We ran GGA-PBE on a neutral Pb vacancy defect (next to 3 S, 2 Se and 1 Te) in ordered PbS0.5Se0.25Te0.25 in P2/m (32 atoms/cell) and found that its mean outward shift of the defect site's first shell of neighbours is 0.122 Å and its largest shift of a host atom is 0.282 Å.
When a neutral O vacancy in K2TaNbO6 in Fm-3m (30-atom cell) is calculated with GGA-PBE, the mean outward shift of the defect site's first shell of neighbours is 0.096 Å and the largest shift of a host atom is 0.109 Å.